According to hybrid DFT (HSE06), Ca$_3$STe$_2$ (11-20) (space group P-3m1) (film thickness 8.6 Å) has a mean distance to the nearest neighbour of 2.907 Å, a distance between the film's outermost nuclei of 7.069 Å and a shortest distance between two atoms of 2.728 Å.

At the PBEsol+DMFT level, the (100) surface of IrRh2Co4 (space group C2/m) (8.5 Å film) shows a largest lasting moment of a d shell in the paramagnet of 1.268 μB, a largest instantaneous moment of a d shell of 1.786 μB and a mass enhancement of the quasiparticles of 2.436.

According to optB88-vdW, Y$_5$PtAu$_4$ (110) (space group P4/mmm) (film thickness 10.0 Å) has a work function of 3.59 eV.

According to TASK, a two-dimensional crystal of InGeTe (space group R-3m) (1 ML) has an electron affinity of 4.60 eV.